r2SCAN+rVV10 gives Y3Bi2Se (space group Immm) a unscreened plasma energy of free electrons of 3.69 eV, a least unscreened plasma energy over polarisations of 3.43 eV, a lowest plasmon of 1.10 eV, a width of clear window above plasmon of 0.00 eV, a sunlight absorbed by an opaque piece of 62 % and a daylight through a 10 nm film of 38 %. r2SCAN gives Sr2Pd4CuGe3 (space group P-4m2) (remark: metallic, and in good metals electrons carry most of the heat) a bulk over shear modulus of 3.73, a longitudinal sound speed of 4.14 km/s, a transverse sound speed of 1.84 km/s, a mean sound speed of 2.08 km/s, a Debye temperature of 230 K and a minimum lattice thermal conductivity of 0.60 W/(m K). r2SCAN+rVV10 gives CsK2TlBr6 (space group R3) a theoretical band gap of 2.20 eV. r2SCAN gives Rb₂Co₃S₄ (space group Ibam) a shear modulus of 18.8 GPa, a Young's modulus of 47.7 GPa, a Poisson ratio of 0.26, a density of 3.85 g/cm³, a hydrostatic bulk modulus of 33.6 GPa and a universal anisotropy index of 0.11. HSE06 gives CoPO3F·3H2O (space group P-1) a theoretical least direct gap of 4.99 eV. r2SCAN predicts that MgRu₂Sb₂ (space group I4/mmm) has a plasma frequency of 3.70 eV, a rms Fermi velocity of 5.43 ×10⁵ m/s, a resistivity times mean free path of 20.0 ×10⁻¹⁶ Ω m², a lowest plasma frequency of 3.50 eV, a highest plasma frequency of 4.07 eV and a resistivity times mean free path along best axis of 16.1 ×10⁻¹⁶ Ω m². r2SCAN gives Ca₆IrZn (space group Amm2) a states at the Fermi level per eV per atom of its element (Ca 3d) of 0.49, a states at the Fermi level per eV per atom of its element (Ir 5d) of 0.19 and a states at the Fermi level per eV per atom of its element (Zn 3d) of 0.006. r2SCAN+U gives FrTlNiF₆ (space group Imma) an electron effective mass of 0.79 m_e. r2SCAN predicts that FeCo₅ (space group P6̄2m) has an absorption of a small sphere in water (400 to 700 nm) of 10 μm²/μm³ and an absorption of a small sphere in water (700 to 1350 nm) of 4.7 μm²/μm³. r2SCAN gives IrAuSn2 (space group P-3m1) a nearest neighbours (Ir–Sn) of 2.70 Å and a nearest neighbours (Ir–Au) of 2.75 Å. r2SCAN shifted to the HSE06 gap gives BaLuCuS₃ (space group Cmcm) a theoretical onset above band gap of 0.70 eV, an onset of direct absorption at 10 per μm of 4.04 eV, a direct absorption at 589 nm of 0.00 per μm and an efficiency of an ideal solar cell 0.5 μm thick by direct absorption of 5.7 %. r2SCAN predicts that ZrBe (space group Cmcm) has a quadrupole coupling size (Be) of 0.444 MHz and a highest NQR line (Be) of 0.222 MHz. r2SCAN predicts that IrPdGe₂ (space group P2₁/m) has a states at Fermi level with spin-orbit coupling of 0.21 per eV per atom. r2SCAN gives CaMgSc₄S₈ (space group R3m) a mean Bader charge (Ca) of 1.52 e, a mean Bader charge (Mg) of 1.71 e, a mean Bader charge (Sc) of 1.90 e and a mean Bader charge (S) of -1.35 e. r2SCAN gives orthorhombic LaScO₃ an electron effective mass of 1.50 m_e. r2SCAN+rVV10 gives RbAl(NH₂)₄ (space group P4/n) an electrons per atom (filled shells, Rb 4p) of 6.0, a band centre from the valence band top (filled shells, Rb 4p) of -10.33 eV, an electrons per atom (filled shells, Al 3p) of 1.0, a band centre from the valence band top (filled shells, Al 3p) of -3.55 eV, an electrons per atom (filled shells, N 2p) of 4.5 and a band centre from the valence band top (filled shells, N 2p) of -3.39 eV.